First-principles data

Crystal	Symmetry	Theory	Mean distance from Zr to its 7 nearest neighbours [Å]	Mean distance from Hf to its 7 nearest neighbours [Å]
HfZrSe₄	Pc, No. 7	DFT (r2SCAN)	2.762	2.741